Relaxed structures from a DFT study of interstitial Zn at the As core of the 90° Shockley partial in AlAs (F-43m)

They can include metastable forms and reference structures, such as a clean host or a free molecule. Learned potentials proposed many of the starting structures, and made any amorphous part.

The defect in the dipole's cell (Al288As288Zn, charge -3, net moment 1 μB), relaxed in r2SCAN:
577
Lattice="19.6482 -19.728 0.0167 22.0094 19.728 -0.0284 0 0 16.0645" pbc="T T T"
As 24.893 -10.254 0.003
Al 20.298 -9.457 0.004
As 20.327 -6.997 0.009
As 27.209 -7.011 0.012
Al 22.646 -6.166 0.01
Al 29.52 -6.222 0.019
Al 8.615 -6.137 0.007
As 29.549 -3.789 0.041
As 8.524 -3.678 0.011
As 15.838 -3.701 -0.001
As 22.748 -3.708 0.015
Al 18.198 -2.877 0.013
Al 25.07 -2.872 0.016
As 18.555 -0.434 0.01
As 25.281 -0.411 -0.004
Al 7.943 0.404 0.033
Al 20.877 0.414 0.019
Al 27.606 0.406 -0.008
As 28.203 2.827 0.045
As 21.188 2.867 0.013
Al 30.644 3.568 0.044
Al 23.526 3.696 0.025
Al 16.685 3.759 0.008
As 30.648 6.073 0.024
As 16.755 6.199 0.005
As 23.637 6.161 0.008
Al 19.052 7.004 0.001
Al 25.972 6.971 0.017
As 12.154 9.444 -0.01
As 26.004 9.441 -0.004
As 19.072 9.455 -0.008
Al 14.468 10.215 0.001
Al 21.373 10.283 -0.012
Al 28.333 10.26 -0.002
As 14.453 12.645 0.009
As 28.306 12.731 -0.019
Al 16.728 13.507 -0.02
Al 31.856 -3.01 0.05
As 32.045 -0.595 0.089
As 3.472 -0.419 0.062
Al 13.96 0.621 0.26
Al 11.642 0.614 1.368
Al 12.189 -6.075 1.946
As 12.253 -3.587 1.857
As 35.204 -0.472 1.943
Zn 30.476 -0.369 1.918
Al 39.373 0.425 1.94
As 10.964 2.941 1.926
As 16.977 -16.852 1.986
Al 19.286 -16.027 2.002
As 19.175 -13.567 2.006
As 26.074 -13.514 1.99
Al 14.522 -12.735 2.005
Al 21.483 -12.747 2.01
As 14.494 -10.259 2.003
As 21.441 -10.291 2.013
As 28.346 -10.254 2.001
Al 23.746 -9.464 2.017
Al 30.659 -9.473 2.014
Al 9.83 -9.426 2.017
Al 16.825 -9.44 2.013
As 16.856 -6.974 2.022
As 23.75 -7.021 2.022
As 30.652 -7.039 2.026
As 9.843 -6.926 2.011
Al 32.962 -6.267 2.029
Al 19.193 -6.16 2.023
Al 26.056 -6.225 2.023
As 26.082 -3.797 2.034
As 5.046 -3.677 2.013
As 19.313 -3.701 2.035
Al 28.378 -3.031 2.044
Al 21.655 -2.865 2.038
Al 35.186 -2.936 1.992
Al 14.692 -2.825 1.99
Al 4.669 0.426 2.046
Al 17.523 0.402 2.046
As 32.002 2.757 2.016
As 4.237 2.872 1.993
As 17.761 2.863 2.014
As 24.678 2.869 2.037
Al 20.067 3.698 2.024
Al 34.31 3.679 1.973
Al 6.496 3.766 1.96
Al 13.231 3.803 1.974
As 27.139 6.134 2.024
As 13.295 6.239 2.005
As 20.178 6.159 2.009
As 34.21 6.15 1.98
Al 29.495 6.925 2.033
Al 8.722 7.035 1.961
Al 15.606 6.993 2.011
Al 22.491 6.992 2.013
As 15.618 9.434 2.013
As 29.519 9.422 2.004
As 22.527 9.456 1.997
Al 17.914 10.258 2
Al 24.845 10.283 1.999
As 17.883 12.706 1.99
As 24.82 12.749 1.985
Al 20.168 13.554 1.98
Al 27.141 13.585 1.989
As 20.065 16.01 1.96
Al 22.347 16.848 1.964
As 22.045 19.304 1.963
As 32.948 -3.843 2.052
Al 7.367 -2.795 2.051
As 28.217 -0.619 2.072
As 15.25 -0.428 2.068
As 21.952 -0.414 2.054
Al 24.301 0.419 2.074
Al 32.969 0.395 2.115
Al 27.06 3.653 2.062
As 7.046 -0.343 2.175
As 11.784 -0.394 3.675
Al 11.197 -2.768 3.926
As 20.452 -16.851 4.013
Al 22.751 -16.021 4.021
As 15.707 -13.553 4.014
As 22.642 -13.563 4.019
Al 18.024 -12.734 4.019
Al 24.939 -12.727 4.016
As 10.994 -10.292 4.02
As 17.989 -10.273 4.019
As 24.901 -10.275 4.021
Al 20.308 -9.452 4.024
Al 27.206 -9.454 4.016
Al 13.316 -9.414 4.006
As 20.339 -6.994 4.028
As 27.21 -7.016 4.028
As 13.333 -6.921 3.989
Al 22.656 -6.158 4.035
Al 29.518 -6.215 4.033
Al 15.691 -6.13 4.029
Al 8.688 -6.022 4.022
As 29.538 -3.789 4.048
As 36.32 -3.755 4.001
As 15.786 -3.663 4.044
As 22.768 -3.703 4.046
As 8.718 -3.503 4.03
Al 31.829 -2.96 4.029
Al 3.812 -2.874 4.011
Al 18.168 -2.861 4.04
As 31.776 -0.542 4.005
As 3.477 -0.42 4.007
As 38.39 -0.416 4.002
Al 1.158 0.423 3.989
Al 14.076 0.39 4.041
Al 36.092 0.442 3.977
As 28.26 2.786 4.045
As 14.316 2.865 3.968
As 21.195 2.87 4.033
As 35.521 2.87 3.99
As 7.566 3.021 3.996
Al 30.717 3.479 4.044
Al 16.617 3.683 4.011
Al 23.532 3.702 4.039
Al 37.833 3.711 3.984
Al 9.865 3.799 3.954
As 30.679 6.016 4.017
As 16.723 6.141 4.013
As 9.862 6.244 3.963
As 23.646 6.171 4.019
Al 32.997 6.936 3.996
Al 12.159 7.038 4.007
Al 19.027 6.97 4.013
Al 25.981 6.99 4.018
As 19.061 9.425 4.002
As 12.156 9.473 4.013
As 26.026 9.467 4.004
Al 14.469 10.242 4.017
Al 21.361 10.267 4.002
Al 28.361 10.302 4
As 14.455 12.677 4.023
As 21.329 12.726 3.987
As 28.367 12.794 3.991
Al 16.736 13.524 3.997
Al 23.633 13.556 3.989
As 23.522 16.014 3.976
Al 18.929 16.846 3.979
Al 25.091 -2.864 4.068
As 18.525 -0.416 4.105
As 25.374 -0.413 4.11
Al 20.858 0.418 4.075
Al 27.769 0.334 4.25
Al 8.057 0.623 4.269
Al 10.371 0.612 5.384
As 34.924 -0.444 5.886
As 10.98 2.946 5.939
As 16.997 -16.846 6.03
Al 19.304 -16.018 6.031
As 19.187 -13.557 6.03
As 26.071 -13.515 6.039
Al 14.511 -12.74 6.019
Al 21.496 -12.734 6.031
As 14.491 -10.264 6.011
As 21.459 -10.274 6.032
As 28.348 -10.258 6.023
Al 30.656 -9.463 6.037
Al 9.829 -9.423 6.024
Al 16.824 -9.448 6.025
Al 23.766 -9.436 6.027
As 16.861 -6.986 6.025
As 23.794 -6.984 6.038
As 30.648 -7.03 6.044
As 9.84 -6.925 6.027
Al 19.196 -6.166 6.036
Al 26.108 -6.161 6.039
Al 32.951 -6.245 6.041
Al 12.185 -6.074 6.017
As 32.92 -3.811 6.046
As 5.023 -3.706 6.011
As 19.318 -3.71 6.039
As 12.241 -3.584 6.02
Al 35.157 -2.905 5.983
Al 7.332 -2.813 6.021
Al 39.454 0.436 6.007
As 4.223 2.877 6.022
As 17.73 2.861 6.028
As 24.683 2.877 6.041
Al 13.266 3.739 5.984
Al 20.049 3.69 6.03
Al 27.07 3.669 6.026
Al 34.291 3.653 6.015
Al 6.493 3.764 6.03
As 27.138 6.146 6.019
As 34.2 6.133 6.004
As 13.29 6.192 6.002
As 20.169 6.153 6.022
Al 29.496 6.927 6.001
Al 8.723 7.028 5.983
Al 15.596 6.978 6.017
Al 22.484 6.987 6.02
As 15.616 9.422 6.016
As 22.522 9.45 6.01
As 29.519 9.425 6.001
Al 17.916 10.243 6.007
Al 24.84 10.273 6.007
As 17.894 12.689 5.991
As 24.811 12.735 5.996
Al 20.178 13.546 5.998
Al 27.129 13.565 5.992
As 20.084 16.003 5.985
Al 22.366 16.85 5.994
As 22.126 19.314 6.006
As 26.209 -3.718 6.058
Al 21.657 -2.871 6.053
Al 14.649 -2.8 6.069
Al 28.511 -2.833 6.064
As 29.058 -0.481 6.135
As 6.767 -0.412 6.097
As 21.967 -0.422 6.072
Al 4.497 0.415 6.058
Al 17.34 0.416 6.094
Al 24.287 0.426 6.092
Al 32.559 0.352 6.126
As 31.958 2.77 6.092
As 14.957 -0.352 6.195
As 10.229 -0.408 7.676
Al 10.837 -2.791 7.933
Al 35.998 0.381 7.873
As 20.454 -16.853 8.046
Al 22.746 -16.018 8.046
As 15.687 -13.562 8.033
As 22.644 -13.555 8.041
Al 18.01 -12.738 8.037
Al 24.931 -12.687 8.034
As 10.987 -10.288 8.037
As 17.983 -10.273 8.037
As 24.905 -10.24 8.038
Al 13.319 -9.445 8.024
Al 20.306 -9.449 8.04
Al 27.215 -9.433 8.031
As 13.36 -6.968 8.005
As 20.342 -6.989 8.046
As 27.234 -6.987 8.045
Al 15.709 -6.158 8.034
Al 22.665 -6.154 8.048
Al 8.615 -6.136 8.037
As 36.314 -3.8 7.962
As 8.523 -3.677 8.042
As 15.834 -3.7 8.035
Al 3.84 -2.87 8.037
Al 18.193 -2.876 8.05
As 18.539 -0.432 8.046
As 38.319 -0.436 7.978
Al 27.806 0.352 8.008
As 28.198 2.826 8.041
As 35.492 2.823 8.02
As 7.633 2.882 8.008
As 21.184 2.873 8.04
As 14.397 3.018 8.019
Al 30.607 3.576 8.048
Al 23.523 3.707 8.036
Al 37.804 3.699 8.011
Al 9.884 3.78 7.953
Al 16.682 3.761 8.036
As 30.646 6.08 8.017
As 9.857 6.223 7.986
As 16.753 6.201 8.03
As 23.634 6.17 8.031
Al 32.982 6.94 8.01
Al 12.162 7.006 8.011
Al 19.052 7.002 8.03
Al 25.971 6.977 8.023
As 12.154 9.446 8.021
As 26.003 9.445 8.016
As 19.074 9.451 8.02
Al 14.466 10.222 8.022
Al 21.375 10.278 8.019
Al 28.334 10.261 8.008
As 14.447 12.657 8.023
As 21.341 12.734 8.009
As 28.307 12.731 8.004
Al 16.735 13.488 7.99
Al 23.646 13.56 8.009
As 23.544 16.017 8.003
Al 18.913 16.828 7.985
Al 29.546 -6.191 8.059
As 22.784 -3.698 8.06
As 29.594 -3.749 8.065
Al 31.915 -3.028 8.128
Al 25.114 -2.855 8.056
As 3.498 -0.419 8.115
As 25.422 -0.408 8.08
Al 1.174 0.421 8.072
Al 7.943 0.405 8.065
Al 20.855 0.422 8.055
Al 13.954 0.622 8.288
As 32.454 -0.621 8.457
Al 11.639 0.613 9.398
As 34.752 -0.636 9.694
As 12.249 -3.587 9.891
As 16.983 -16.857 10.04
Al 19.29 -16.02 10.048
As 19.177 -13.56 10.045
As 26.075 -13.514 10.025
Al 14.468 -12.781 10.039
Al 21.489 -12.733 10.046
As 14.473 -10.293 10.038
As 21.459 -10.273 10.047
As 28.341 -10.26 10.036
Al 16.808 -9.459 10.046
Al 30.652 -9.492 10.049
Al 9.828 -9.42 10.048
Al 23.768 -9.432 10.05
As 9.841 -6.922 10.044
Al 12.187 -6.074 9.981
Al 35.161 -3.053 9.97
Al 14.686 -2.825 10.023
Al 39.348 0.414 10.008
As 4.245 2.871 10.03
As 10.963 2.94 9.957
As 17.759 2.868 10.044
As 24.657 2.882 10.05
Al 34.17 3.553 10.013
Al 27.029 3.683 10.035
Al 6.5 3.766 9.995
Al 13.231 3.801 10.005
As 34.146 6.063 10.012
As 13.295 6.236 10.035
As 20.178 6.165 10.042
As 27.126 6.157 10.035
Al 8.721 7.03 9.994
Al 15.606 6.991 10.038
Al 22.492 6.994 10.041
Al 29.476 6.957 10.022
As 15.617 9.43 10.034
As 29.512 9.444 10.019
As 22.529 9.456 10.031
Al 17.914 10.249 10.027
Al 24.849 10.277 10.029
As 17.881 12.696 10.011
As 24.824 12.743 10.02
Al 20.167 13.544 10.013
Al 27.145 13.578 10.021
As 20.063 15.999 9.998
Al 22.345 16.844 10.003
As 22.028 19.3 10.014
As 30.641 -7.063 10.062
As 16.85 -6.988 10.055
As 23.803 -6.977 10.054
Al 32.956 -6.337 10.076
Al 19.189 -6.166 10.054
Al 26.118 -6.148 10.054
As 32.93 -3.934 10.126
As 5.053 -3.683 10.05
As 19.314 -3.704 10.067
As 26.224 -3.694 10.063
Al 21.657 -2.863 10.062
Al 28.55 -2.877 10.081
Al 7.371 -2.797 10.086
As 15.238 -0.428 10.099
As 21.947 -0.409 10.073
As 28.858 -0.427 10.085
Al 4.688 0.427 10.093
Al 17.506 0.408 10.075
Al 24.293 0.43 10.061
As 31.739 2.793 10.093
Al 20.066 3.706 10.052
As 7.06 -0.345 10.213
Al 31.209 0.364 10.293
As 11.782 -0.393 11.708
As 38.13 -0.434 11.936
Al 35.678 0.308 11.888
As 20.464 -16.853 12.045
As 15.66 -13.602 12.042
Al 17.988 -12.761 12.049
Al 24.941 -12.72 12.048
As 17.974 -10.294 12.049
Al 13.308 -9.424 12.038
Al 27.209 -9.445 12.048
As 13.33 -6.929 12.021
As 36.294 -3.794 12.013
Al 3.812 -2.88 12.045
Al 11.197 -2.767 11.96
As 3.477 -0.426 12.041
Al 1.157 0.418 12.022
As 35.417 2.777 11.996
As 14.318 2.866 12.001
As 7.569 3.016 12.029
Al 16.619 3.685 12.044
Al 37.754 3.653 12.003
Al 9.867 3.793 11.987
As 16.723 6.143 12.045
As 9.861 6.236 11.994
Al 32.977 6.928 12.026
Al 12.159 7.025 12.04
Al 19.027 6.973 12.049
As 19.057 9.43 12.039
As 12.154 9.456 12.045
As 26.026 9.466 12.038
Al 21.362 10.264 12.037
Al 28.36 10.3 12.035
As 21.327 12.723 12.023
As 28.368 12.791 12.026
Al 16.728 13.494 12.02
Al 23.632 13.549 12.023
As 23.521 16.007 12.01
Al 18.884 16.847 11.988
Al 22.758 -16.017 12.054
As 22.644 -13.558 12.051
As 10.988 -10.298 12.052
As 24.904 -10.266 12.053
Al 20.298 -9.461 12.053
As 20.341 -6.999 12.056
As 27.221 -6.999 12.062
Al 22.662 -6.156 12.058
Al 29.534 -6.216 12.071
Al 15.686 -6.136 12.059
Al 8.688 -6.023 12.056
As 29.579 -3.776 12.091
As 15.781 -3.668 12.073
As 22.786 -3.699 12.063
As 8.72 -3.505 12.066
Al 31.876 -2.98 12.126
Al 18.16 -2.862 12.066
Al 25.114 -2.859 12.066
As 18.509 -0.416 12.128
As 25.394 -0.406 12.065
Al 14.074 0.392 12.076
Al 20.836 0.424 12.085
Al 27.737 0.415 12.071
As 21.191 2.875 12.062
As 28.158 2.865 12.067
Al 23.528 3.713 12.062
Al 30.548 3.659 12.077
As 30.622 6.134 12.051
As 23.645 6.178 12.051
Al 25.982 6.991 12.05
Al 14.472 10.206 12.053
As 14.456 12.628 12.065
As 32.252 -0.588 12.26
Al 8.063 0.62 12.307
Al 10.375 0.611 13.422
As 34.815 -0.57 13.945
Al 39.329 0.401 13.938
As 16.974 -16.867 14.024
Al 19.284 -16.032 14.045
Al 14.463 -12.792 14.047
As 14.47 -10.302 14.039
Al 12.185 -6.074 14.048
As 5.024 -3.712 14.045
Al 35.161 -2.971 14.028
Al 24.257 0.436 14.047
As 10.983 2.945 13.974
Al 34.162 3.524 14.019
Al 13.268 3.737 14.019
As 34.143 6.044 14.026
As 13.292 6.189 14.037
Al 8.72 7.019 14.012
As 22.522 9.447 14.047
Al 17.912 10.25 14.046
Al 24.842 10.267 14.046
As 17.881 12.7 14.035
As 24.811 12.73 14.031
Al 20.165 13.553 14.025
Al 27.13 13.559 14.028
As 20.058 16.011 13.999
Al 22.343 16.852 14.011
As 22.043 19.311 13.99
As 19.174 -13.569 14.053
As 26.068 -13.519 14.069
Al 21.485 -12.741 14.058
As 21.452 -10.28 14.061
As 28.341 -10.268 14.052
Al 16.805 -9.47 14.054
Al 30.65 -9.485 14.068
Al 9.829 -9.423 14.058
Al 23.76 -9.439 14.058
As 30.639 -7.057 14.079
As 16.852 -7.002 14.052
As 23.788 -6.984 14.067
As 9.841 -6.926 14.06
Al 32.95 -6.305 14.085
Al 19.187 -6.176 14.06
Al 26.102 -6.161 14.071
As 32.93 -3.896 14.112
As 19.311 -3.717 14.059
As 26.194 -3.706 14.082
As 12.242 -3.585 14.053
Al 21.649 -2.876 14.063
Al 28.512 -2.895 14.094
Al 7.332 -2.816 14.055
Al 14.65 -2.8 14.101
As 6.769 -0.415 14.13
As 21.949 -0.425 14.065
As 28.765 -0.44 14.1
Al 31.115 0.345 14.148
Al 4.5 0.412 14.086
Al 17.343 0.416 14.128
As 31.729 2.771 14.062
As 4.227 2.874 14.052
As 17.733 2.862 14.062
As 24.663 2.882 14.075
Al 20.053 3.69 14.066
Al 27.036 3.686 14.096
Al 6.494 3.761 14.061
As 20.171 6.153 14.058
As 27.129 6.157 14.07
Al 15.599 6.971 14.055
Al 22.488 6.983 14.06
Al 29.479 6.955 14.078
As 15.619 9.411 14.059
As 29.512 9.443 14.052
As 14.96 -0.351 14.229
As 10.231 -0.408 15.713
Al 35.956 0.383 15.886
As 13.362 -6.97 16.033
As 36.304 -3.777 16.044
Al 10.838 -2.792 15.967
As 38.303 -0.428 15.971
As 35.478 2.826 16.002
As 7.633 2.881 16.041
Al 37.795 3.686 16.005
Al 9.885 3.779 15.987
As 9.856 6.223 16.017
Al 32.986 6.932 16.038
Al 12.161 7.005 16.045
As 21.334 12.741 16.037
Al 23.641 13.564 16.037
As 23.533 16.022 16.021
Al 18.905 16.84 16.009
As 20.442 -16.858 16.059
Al 22.736 -16.025 16.069
As 15.683 -13.572 16.052
As 22.636 -13.564 16.067
Al 18.005 -12.746 16.061
Al 24.924 -12.698 16.063
As 10.988 -10.294 16.065
As 17.976 -10.28 16.066
Al 27.204 -9.452 16.059
Al 13.32 -9.448 16.05
Al 15.71 -6.159 16.063
Al 3.83 -2.868 16.06
Al 1.137 0.414 16.057
As 14.4 3.018 16.054
